Formula; Symmetry; System; Theory; Remark; Result
trigonal PtHf3Se8; #164; biaxially strained by -4.5% in the (0001) plane, cell otherwise fixed; DFT (LDA); -; average DOS within approximately ±0.4 eV of the Fermi level 0.180 states/eV per atom
monoclinic Pd2Pt3Co2; #12; spins antiparallel between neighbouring (010) planes; DFT-r2SCAN; doubtful: the cell isn't fully relaxed; "average DOS within approximately ±0.4 eV of the Fermi level 1.103 states/eV per atom; largest local spin magnetic moment μ_spin 2.243 μB"
HgO; I4/mmm; -; DFT (LDA); -; average DOS within approximately ±0.4 eV of the Fermi level 0.376 states/eV per atom
tetragonal Ni4Co15Fe; #123; at a pressure of 5 GPa; DFT-PBEsol; -; "average DOS within approximately ±0.4 eV of the Fermi level 1.112 states/eV per atom; degree of spin polarisation around E_F -55.82 %; largest local spin magnetic moment μ_spin 2.414 μB"
Sr3RuS6; R-3c; -; r2SCAN-L; -; average DOS within approximately ±0.4 eV of the Fermi level 0.741 states/eV per atom
monoclinic PtVSe2Te2; #8; spiral magnetic structure, 120° turn angle; rVV10; -; "average DOS within approximately ±0.4 eV of the Fermi level 0.532 states/eV per atom; largest local spin magnetic moment μ_spin 0.829 μB; total energy difference ΔE relative to the FM-initialised state 31.85 meV per V atom"
monoclinic Ge5Se7; #12; uniaxial [100] strain of +1%; DFT-r2SCAN; doubtful; average DOS within approximately ±0.4 eV of the Fermi level 0.250 states/eV per atom
orthorhombic ZnCu2GeS4; #40; (100)-plane biaxial strain: +1.5%; DFT-r2SCAN; -; "average DOS within approximately ±0.4 eV of the Fermi level 0.294 states/eV per atom; strain energy 2.308 meV atom⁻¹; ⟨σ_∥⟩ (tension positive) 1.451 GPa"
BaNi2Zn3; Cmcm; +3.38% shear strain between [001] and [010]; BEEF-vdW; -; average DOS within approximately ±0.4 eV of the Fermi level 0.578 states/eV per atom
Hf5S2Se6Te2; P3m1; +2.4% biaxial strain in the (0001) plane; rev-vdW-DF2; -; "average DOS within approximately ±0.4 eV of the Fermi level 0.224 states/eV per atom; strain energy 10.51 meV atom⁻¹; ⟨σ_∥⟩ (tension positive) 2.806 GPa"
WRh; Pmma; -; DFT-r2SCAN; -; "average DOS within approximately ±0.4 eV of the Fermi level 0.550 states/eV per atom; VRH shear modulus G 161.2 GPa; VRH-averaged elastic modulus E 413.4 GPa; VRH Poisson's ratio 0.282; longitudinal wave velocity of the polycrystalline aggregate 5.712 km/s; polycrystalline shear wave velocity 3.146 km/s"
orthorhombic TaGe2; #62; -; HISS; -; average DOS within approximately ±0.4 eV of the Fermi level 0.343 states/eV per atom